DFT results

* Mo₃Ti₅C₂N₂ (No. 5), neutral vacant Ti site (Va_Ti) (site 1 of 4), simulation box of 36 atoms: PBEsol density of states within about 0.4 eV of the Fermi energy 0.552 states/eV per atom
* W₂C (No. 162), Au on the W site (Au_W), site fraction 1/18: PBEsol density of states within about 0.4 eV of the Fermi energy 0.484 states/eV per atom
* Al₄Pt₃IrY₂ (No. 115), neutral vacant Y site (Va_Y), simulation box of 40 atoms: r²SCAN density of states within about 0.4 eV of the Fermi energy 0.505 states/eV per atom
* FeHf₆Ge₂ (No. 157), neutral vacant Hf site (Va_Hf) (14-fold site), simulation box of 27 atoms: PBEsol density of states within about 0.4 eV of the Fermi energy 0.885 states/eV per atom
* AgSr₂GeSi₂ (No. 69), neutral interstitial O (Oᵢ), simulation box of 24 atoms: HSE06 (remark: doubtful: the average over energy may be far from the value at the Fermi level itself, and can even change the other way) density of states within about 0.4 eV of the Fermi energy 0.159 states/eV per atom
* Zn₅AgSc₄ (No. 123), neutral vacant Zn site (Va_Zn) (site 2 of 3), simulation box of 40 atoms: r²SCAN density of states within about 0.4 eV of the Fermi energy 0.673 states/eV per atom
* Pt7Ag5 (P2/m), Zn substituting for Ag (next to 5 Ag and 7 Pt), 1 in 10: r²SCAN+D3(BJ) density of states within about 0.4 eV of the Fermi energy 0.745 states/eV per atom
* Bi₂PdRhBa (No. 2): HSE06 density of states within about 0.4 eV of the Fermi energy 0.464 states/eV per atom
* CoRuTa₂Si₂ (No. 166), neutral interstitial H (Hᵢ), simulation box of 24 atoms: PBEsol density of states within about 0.4 eV of the Fermi energy 0.653 states/eV per atom
* GaAg₂Ba₄ (No. 166), neutral Ag on the Ga site (Ag_Ga), simulation box of 28 atoms: r²SCAN density of states within about 0.4 eV of the Fermi energy 0.773 states/eV per atom
* Ti8Al2C3N3 (P3m1), O substituting for N (site 2 of 3), 16.7% O: r²SCAN density of states within about 0.4 eV of the Fermi energy 0.388 states/eV per atom
* Ti5In2Sn (I4/mmm): r²SCAN density of states within about 0.4 eV of the Fermi energy 0.961 states/eV per atom
* Mg3IrZn8 (P3m1): vdW-DF density of states within about 0.4 eV of the Fermi energy 0.262 states/eV per atom
* Nb2WCrC2 (P4mm): HISS+SOC density of states within about 0.4 eV of the Fermi energy 0.397 states/eV per atom
* 1T-ZrTe₂ (No. 164), Ba on the Zr site (Ba_Zr), site fraction 1/9: rVV10 density of states within about 0.4 eV of the Fermi energy 0.365 states/eV per atom
* SnCu₂Pd₂ (No. 12): HSE06 density of states within about 0.4 eV of the Fermi energy 0.292 states/eV per atom
* Mn (P63/mmc): N12 density of states within about 0.4 eV of the Fermi energy 1.420 states/eV per atom
* Zr₃SiC (No. 63), As on the Si site (As_Si), 16.7% As doping: vdW-DF density of states within about 0.4 eV of the Fermi energy 0.610 states/eV per atom
* Nb₃TaZr₄N₈ (No. 38): WC density of states within about 0.4 eV of the Fermi energy 0.398 states/eV per atom
* AlMn₃Sc₂ (No. 166), neutral vacant Al site (Va_Al), simulation box of 24 atoms: MVS density of states within about 0.4 eV of the Fermi energy 0.948 states/eV per atom
* ordered Zr₀.₂₅Ti₀.₇₅V₂ (No. 156), Hf on the vanadium site (Hf_V) (site 1 of 4), site fraction 1/24: AM05 density of states within about 0.4 eV of the Fermi energy 1.764 states/eV per atom
* A15 IrNb₃, Lu on the Nb site (Lu_Nb), 2.08% Lu doping: r²SCAN-L density of states within about 0.4 eV of the Fermi energy 0.710 states/eV per atom
* cubic Laves phase Ir₂Pu, Sc on the Pu site (Sc_Pu), site fraction 1/8: PBEsol density of states within about 0.4 eV of the Fermi energy 1.995 states/eV per atom, spin polarisation near the Fermi level 68.76 %, M_tot per cell 33.44 μ_B, highest spin moment of any atom 4.748 μ_B
* Nb₄BSi (No. 124), W on the Nb site (W_Nb), site fraction 1/16: r²SCAN+SOC (remark: doubtful: the cells may differ in a second way, such as a distortion that only some of them made, so their differences needn't come from the stated change) density of states within about 0.4 eV of the Fermi energy 0.460 states/eV per atom
* Nb₆Si₅ (No. 15), neutral vacant Nb site (Va_Nb) (5-fold site), simulation box of 44 atoms: PBEsol density of states within about 0.4 eV of the Fermi energy 0.530 states/eV per atom
* Heusler NbCo2Al (Fm-3m), Ge substituting for Al, 1 in 8: optB88-vdW density of states within about 0.4 eV of the Fermi energy 0.552 states/eV per atom, M_tot per cell 17.08 μ_B, highest spin moment of any atom 1.053 μ_B
* ScNi4As2 (P42/mnm): r²SCAN density of states within about 0.4 eV of the Fermi energy 0.707 states/eV per atom
* Ga₄YLaCa₂SiGe₃ (No. 8): PBEsol density of states within about 0.4 eV of the Fermi energy 0.359 states/eV per atom, energy relative to the composition-weighted average of Ca₂LaYGa₄Si₄ and Ca₂LaYGa₄Ge₄ in their C2/m forms 1.830 meV atom⁻¹
* Pd₆BaSb₄ (No. 187), Sn on the Sb site (Sn_Sb) (9-fold site), site fraction 1/12: r²SCAN+rVV10 density of states within about 0.4 eV of the Fermi energy 0.458 states/eV per atom
* ZnZrHf₂P (No. 36): BLYP density of states within about 0.4 eV of the Fermi energy 0.711 states/eV per atom
* L12 GaFe₃ (No. 221), Hg on the Ga site (Hg_Ga), 12.5% Hg doping: HLE17 density of states within about 0.4 eV of the Fermi energy 0.617 states/eV per atom, spin polarisation near the Fermi level -56.06 %, M_tot per cell 60.41 μ_B, highest spin moment of any atom 2.637 μ_B
* MgRu2Ge2 (I4/mmm): HSE06 density of states within about 0.4 eV of the Fermi energy 0.191 states/eV per atom